Relaxed structures from a DFT study of Mo(CO)6 adsorbed on fluorinated rutile SnO2(110), with 4.7 terminal F and 4.7 bridging F per nm²

They can include metastable forms and reference structures, such as a clean host or a free molecule. Learned potentials proposed many of the starting structures, and made any amorphous part.

A slab (C6F24MoO90Sn48), relaxed in r2SCAN+rVV10 with the first 78 atoms held:
169
Lattice="11.7086 0 0 4.0184 10.9974 0 0 0 35" pbc="T T F"
F 2.622 1.834 5.001
F 5.241 3.667 5.001
F 7.865 5.499 5.001
F 10.487 7.33 5.001
F 13.108 9.16 5.001
F 4.019 10.996 5
F 7.162 0.92 5.77
F 9.783 2.751 5.77
F 12.404 4.586 5.769
F 3.317 6.419 5.77
F 5.939 8.251 5.77
F 8.559 10.085 5.769
Sn 11.705 0.003 6.897
Sn 2.618 1.837 6.897
Sn 5.239 3.67 6.898
Sn 7.86 5.502 6.898
Sn 10.481 7.336 6.897
Sn 13.102 9.168 6.897
O 9.626 0.186 7.003
O 4.697 1.655 7.011
O 12.247 2.019 7.004
O 7.318 3.487 7.01
O 3.159 3.853 7.006
O 9.939 5.321 7.011
O 5.781 5.686 7.006
O 12.559 7.154 7.012
O 8.402 7.519 7.005
O 3.473 8.987 7.01
O 11.023 9.352 7.005
O 6.094 10.82 7.011
Sn 5.851 0.004 7.1
Sn 8.472 1.837 7.101
Sn 11.093 3.67 7.098
Sn 13.714 5.503 7.1
Sn 4.627 7.336 7.1
Sn 7.248 9.169 7.099
O 7.161 0.921 8.353
O 9.782 2.755 8.352
O 12.402 4.587 8.352
O 3.316 6.42 8.352
O 5.937 8.254 8.352
O 8.558 10.087 8.352
O 11.704 0.006 8.982
O 2.617 1.838 8.983
O 5.239 3.671 8.984
O 7.86 5.503 8.984
O 10.481 7.336 8.983
O 13.102 9.17 8.983
Sn 1.308 0.92 10.277
Sn 3.929 2.753 10.277
Sn 6.55 4.586 10.278
Sn 9.171 6.419 10.278
Sn 11.792 8.252 10.277
Sn 14.413 10.085 10.277
O 9.217 0.771 10.363
Sn 7.162 0.921 10.416
O 5.106 1.071 10.364
O 11.839 2.604 10.364
Sn 9.783 2.753 10.415
O 7.727 2.903 10.363
O 2.751 4.437 10.364
Sn 12.404 4.586 10.414
O 10.348 4.736 10.364
O 5.373 6.27 10.362
Sn 3.317 6.42 10.415
O 12.969 6.569 10.362
O 7.994 8.103 10.363
Sn 5.938 8.252 10.415
O 3.882 8.402 10.363
O 10.614 9.936 10.362
Sn 8.559 10.085 10.415
O 6.503 10.235 10.362
O 11.706 0.004 11.594
O 2.618 1.837 11.595
O 5.239 3.671 11.595
O 7.86 5.504 11.595
O 10.482 7.336 11.595
O 13.102 9.169 11.594
O 7.16 0.92 12.468
O 9.775 2.748 12.461
O 12.404 4.587 12.456
O 3.323 6.426 12.462
O 5.938 8.254 12.467
O 8.558 10.086 12.466
Sn 11.705 0.004 13.626
Sn 2.619 1.838 13.627
Sn 5.24 3.671 13.631
Sn 7.858 5.503 13.631
Sn 10.48 7.336 13.627
Sn 13.102 9.17 13.626
O 9.649 0.154 13.712
O 4.673 1.69 13.717
O 12.27 1.988 13.707
O 7.295 3.521 13.713
O 3.183 3.821 13.708
O 9.915 5.353 13.708
O 5.803 5.653 13.714
O 12.537 7.186 13.707
O 8.425 7.484 13.716
O 3.449 9.02 13.712
O 11.046 9.317 13.715
O 6.071 10.855 13.716
Sn 5.85 0.004 13.781
Sn 8.469 1.835 13.782
Sn 11.087 3.666 13.753
Sn 2.012 5.508 13.753
Sn 4.629 7.339 13.782
Sn 7.248 9.17 13.78
O 7.162 0.923 15.097
O 9.789 2.759 15.09
O 12.403 4.587 15.056
O 3.309 6.415 15.091
O 5.936 8.251 15.097
O 8.558 10.086 15.093
O 11.701 0.012 15.707
O 2.612 1.85 15.713
O 5.237 3.678 15.718
O 7.859 5.497 15.717
O 10.485 7.325 15.712
O 13.104 9.164 15.707
Sn 1.311 0.916 16.945
Sn 11.786 8.26 16.945
Sn 14.412 10.086 16.945
Sn 3.932 2.751 16.953
Sn 6.548 4.588 16.967
Sn 9.165 6.424 16.952
O 9.246 0.747 17.099
O 5.083 1.104 17.092
O 11.872 2.582 17.118
O 7.712 2.941 17.114
O 2.759 4.402 17.116
Sn 12.403 4.588 17.091
O 10.338 4.774 17.115
O 5.385 6.235 17.114
O 12.933 6.594 17.117
O 8.014 8.071 17.092
O 3.851 8.428 17.099
O 10.635 9.904 17.088
O 6.48 10.268 17.087
Sn 7.161 0.921 17.174
Sn 9.781 2.754 17.165
Sn 3.315 6.422 17.167
Sn 5.936 8.255 17.174
Sn 8.558 10.086 17.171
F 2.607 1.851 18.316
F 5.227 3.673 18.313
F 7.87 5.503 18.312
F 10.489 7.323 18.315
F 13.1 9.177 18.29
F 15.724 10.996 18.29
F 7.181 0.926 19.084
F 9.873 2.8 19.095
F 12.399 4.59 19.089
F 3.221 6.375 19.096
F 5.915 8.251 19.084
F 8.557 10.087 19.08
O 12.164 1.43 20.61
O 12.612 7.759 20.602
C 12.2 2.558 20.699
C 12.556 6.632 20.694
O 9.184 4.979 21.169
O 3.833 4.226 21.259
C 2.71 4.37 21.312
C 10.303 4.828 21.25
Mo 12.36 4.598 21.402
C 12.134 3.44 23.027
C 12.529 5.763 23.028
O 12.002 2.883 24.017
O 12.626 6.325 24.02
